compound; system; functional; remark; isotropic HFCC for lanthanum-139 [MHz]; anisotropic ¹³⁹La hyperfine coupling constant b (A∥ = a + 2b) [MHz]
hexagonal lanthana; vacancy–Sr defect pair (Va_O–Sr_La), charge 0, spin 1/2, on the O site with 6 La at a mean 2.73 Å, about Cs symmetry, nucleus: La with 7 O at 2.36 to 2.72 Å, 6.18 Å from the atom with the most spin; DD-PBE0 on HSE06 geometries; the isotropic part lacks core polarization; 11.7; 0.20